Computed values

Compound	Space group	Case	Method	Volume [Å3/atom]
In2Sb2S3Se3	R3m	-	rVV10	25.8
KS (dipotassium disulfide)	No. 194	-	PET-OMAD-S (machine-learned potential)	29.1
NaCl-type indium monoselenide	-	-	hybrid DFT (HSE06)	25.1
GaSb (gallium antimonide)	-	at 2 GPa	DFT (PBEsol)	27.5
TiRuCu2	No. 123	-	MACE-MPA-0 (machine-learned potential)	13.4
In3GaP3As	Cm	+2.4% biaxial strain in the (001) plane	DFT (r2SCAN)	25.6
Pb4SSe2Te	No. 160	-	mBEEF	29.9
Hf2RhAu3	No. 99	+1% [110] uniaxial strain	SevenNet-0 (machine-learned potential)	18.2